First-principles data

BaHg<sub>2</sub>As<sub>2</sub>O<sub>8</sub> (space group P2<sub>1</sub>/c)
functional: r2SCAN meta-GGA
ΔE<sub>f</sub>: -1.5 eV per atom

GaZn<sub>2</sub>MgN<sub>3</sub> (space group R3m)
functional: r2SCAN meta-GGA
ρ: 5.39 g/cm³
decomposition energy (negative if stable): 40 meV atom⁻¹
cohesive energy E<sub>c</sub>: 3.52 eV per atom

Co<sub>2</sub>MnO<sub>6</sub>H (space group Cm)
functional: r2SCAN meta-GGA
remark: the magnetic order is undecided
largest atomic magnetic moment: 2.37 Bohr magnetons
magnetization: 0.00 T
E(lowest non-FM order) − E(FM): -19 meV per magnetic atom

PdCo<sub>6</sub>Mg<sub>4</sub>As<sub>6</sub> (space group Im-3m)
functional: r2SCAN+rVV10
largest atomic magnetic moment: 0.94 Bohr magnetons
magnetization: 0.04 T
absolute DOS spin polarization at E<sub>F</sub>: 13 %
E(lowest non-FM order) − E(FM): -20 meV per magnetic atom

Bi<sub>4</sub>Ba<sub>3</sub> (space group C2/m), NSP calculation
functional: r2SCAN meta-GGA
V/N: 40 Å³ per atom

VSn<sub>2</sub>MgO<sub>6</sub> (space group P-1)
functional: r2SCAN+U
net spin moment: 0.0 μ_B/atom

La2PdSiO6 (space group Pmma)
functional: r2SCAN meta-GGA
net spin moment: 0.0 μ_B/atom

Co2GeO5 (space group Pnma)
functional: r2SCAN+U
ΔE<sub>f</sub>: -1.4 eV per atom